First-principles data

Task: estimate the PBE0-D3(BJ) result for the gas-phase reaction SnCl4(PH3) → SnCl4 + PH3.
Answer: d(Sn-P) to the leaving ligand in the reactant 2.870 Å, overall Wiberg-Mayer bond order between the leaving ligand and the rest of the complex 0.34, relaxed stretching force constant of the bond being broken 18 N/m, Bader charge of the leaving ligand in the reactant 0.15 e and electronic dissociation energy to unrelaxed fragments 58 kJ/mol